Q: What does derived from the RPA on the spins' coupling (on r2SCAN+U's orbitals) give for Fe2Ge2O3Cl8 (space group No. 147)?
A: The RPA energy of the ferromagnetic state relative to the most stable antiparallel order is 399 meV per magnetic atom.

Q: What does derived from the RPA on the spins' coupling (on r2SCAN+U's orbitals) give for Co5TeO7 (space group P21)?
A: The RPA energy of the ferromagnetic state relative to the most stable antiparallel order is 76 meV per magnetic atom.